First-principles data

surface-hydroxylated m-ZrO2(-111) (4.5 OH_br/nm²), C atom (bonded to 2 F and C, and to O of the surface) of intact adsorbed hexafluorobutadiene, adsorbed at a surface density of 0.75 × 10¹⁴ per cm² | r2SCAN on r2SCAN+rVV10 geometries | atoms-in-molecules (AIM) charge on C in the ground state: 1.67 e | Bader charge on C in the core-hole state, including the charge of the hole: 0.63 e | increase in the adsorbate's Bader electron population with the core hole (an overestimate of the charge transfer): 0.81
clean (-111)-oriented monoclinic HfO2 surface, C atom (bonded to 2 F and C, and to Hf of the surface) of intact adsorbed hexafluorobutadiene, adsorbed at a surface density of 0.76 × 10¹⁴ per cm² | r2SCAN on r2SCAN+rVV10 geometries (remark: at best metastable, as a reacted form is lower) | atoms-in-molecules (AIM) charge on C in the ground state: 0.80 e | Bader charge on C in the core-hole state, including the charge of the hole: 0.14 e | increase in the adsorbate's Bader electron population with the core hole (an overestimate of the charge transfer): 0.27
α-cristobalite SiO2(101) surface with 4.9 single silanol groups per nm², C atom (in C8H17CoN2; bonded to 3 H and C; C-C 1.52 Å; one of 4 alike) of the adsorbed product of the step O-H* + Co(iPr-amd)2 → O-Co(iPr-amd)* + HiPr-amd (iPr-amd = N,N'-diisopropylacetamidinato), adsorbed at a surface density of 0.61 × 10¹⁴ per cm² | r2SCAN on r2SCAN+rVV10 geometries (remark: the product may have lower forms) | atoms-in-molecules (AIM) charge on C in the ground state: -0.01 e | Bader charge on C in the core-hole state, including the charge of the hole: -1.10 e | increase in the adsorbate's Bader electron population with the core hole (an overestimate of the charge transfer): 0.07 | max–min spread in initial-state C 1s chemical shifts among like atoms: 0.22 eV
bare β-Si3N4(0001), C atom (bonded to 3 F and C; one of 2 alike) of intact adsorbed hexafluoroacetylacetone (enol), coverage 0.67 per nm² | r2SCAN on r2SCAN+rVV10 geometries (remark: the surface is metastable, as it has a lower form; at best metastable, as a reacted form is lower) | atoms-in-molecules (AIM) charge on C in the ground state: 1.86 e | Bader charge on C in the core-hole state, including the charge of the hole: 0.92 e | increase in the adsorbate's Bader electron population with the core hole (an overestimate of the charge transfer): 0.29 | max–min spread in initial-state C 1s chemical shifts among like atoms: 0.20 eV